substrate-free cubic CeO2 film (Fm-3m fluorite phase, (111) orientation, 6 cation layers), 1×2 cell, bare, 2 Y_Ce + 1 V_O per 102 Å² cell, dopants in the second cation layer; PBEsol on r²SCAN+rVV10 geometries (remark: not checked against measurements); solution energy (taking up bixbyite Y2O3 and giving off fluorite CeO2) 0.243 eV per Y; dopant-induced shift in the vacuum-level step ΔE_vac (dopant side minus far side) -0.38 eV
unsupported 6-cation-layer slab model of the rutile (P42/mnm) TiO2 (110) surface, 2×1 cell, bare, 2 Y_Ti + 1 V_O per 38 Å² cell, dopants in the second cation layer; one-shot HSE06 on r²SCAN+rVV10 orbitals and geometries (remark: not checked against measurements); solution energy (taking up bixbyite Y2O3 and giving off rutile TiO2) 0.448 eV per Y